DFT-LDA gives a substitutional Na impurity at the Sc site in CrB-type ScSi (1 in every 14 substituted) (remark: doubtful: it includes the strain energy of another functional's geometry) a substitution energy E_sub of 2.6 eV.
GAM predicts that a substitutional Au impurity at the Ti site in tetragonal SrTiO3 in I4/mcm, #140 (1 in every 8 substituted) has a substitution energy E_sub of 10.2 eV.
hybrid DFT (HSE06) predicts that a substitutional Ag impurity at the Pd site in CdI2-type PdTe2 (1 in every 9 substituted) has a substitution energy E_sub of 1.4 eV.
SCAN+rVV10 predicts that a substitutional Cl impurity at the F site (site 3 of 3) in SrCrF5 in C2/c, #15 (1 in every 20 substituted) (remark: doubtful: it includes the strain energy of another functional's geometry) has a substitution energy E_sub of 2.2 eV.
AM05 predicts that a substitutional Co impurity at the As site in Rh2Ni2AsP in P4mm, #99 (1 in every 4 substituted) (remark: doubtful: it includes the strain energy of another functional's geometry) has a substitution energy E_sub of 2.9 eV.
DFT (PBEsol) gives Sn substituting for Al in Ta2AlC MAX phase in P63/mmc (1 in 8) a substitution energy E_sub of 0.6 eV.
DFT (PBEsol) predicts that a substitutional Cd impurity at the Sn site in Ag6SnSb in P4/mmm, #123 (1 in every 4 substituted) (remark: doubtful) has a substitution energy E_sub of 0.0 eV.
DFT (PBEsol) gives a substitutional Hf impurity at the Sc site in Sc4Zr in C2/m, #12 (1 in every 24 substituted) a substitution energy E_sub of 0.0 eV.
r2SCAN+rVV10 predicts that a substitutional Mg impurity at the Zn site in ZnTe in P6_422, #181 (1 in every 12 substituted) has a substitution energy E_sub of -1.0 eV.
PET-OMat-S (machine-learned potential) predicts that Pd substituting for Pt (4-fold site) in Y2Pt3AuAl4 in P-4m2 (1 in 12) has a substitution energy E_sub of 0.3 eV.
MS-PBEl gives Sb substituting for Fe in fcc Fe in Fm-3m (1 in 27) (remark: doubtful: it includes the strain energy of another functional's geometry) a substitution energy E_sub of -0.1 eV.
DFT (r2SCAN) gives a substitutional In impurity at the Ga site (site 3 of 3) in ordered Ga0.5Al0.5P in C2, #5 (1 in every 9 substituted) a substitution energy E_sub of 0.4 eV.
hybrid DFT (HSE06) predicts that a substitutional Tl impurity at the In site in Ba3In2O6 in I4/mmm, #139 (1 in every 6 substituted) has a substitution energy E_sub of 2.6 eV.
vdW-DF2 predicts that a substitutional Cs impurity at the Ba site in Ba2TiRuO6 in Cmmm, #65 (1 in every 6 substituted) (remark: doubtful: it includes the strain energy of another functional's geometry) has a substitution energy E_sub of 4.5 eV.
PET-OMat-S (machine-learned potential) predicts that a substitutional Ga impurity at the Sn site in Ni6SnSe2 in Cm, #8 (1 in every 4 substituted) has a substitution energy E_sub of -0.4 eV.
DFT (PBEsol) gives Bi substituting for Po in Sr2MgPoO6 in C2/m (1 in 4) a substitution energy E_sub of 1.2 eV.